Q: What does PET-OMat-S (machine-learned potential) give for the (110) surface plane of Cu4Zn [I4/m, tetragonal] (4.1-Å-thick slab)?
A: The E_surf is 1.7 J m⁻².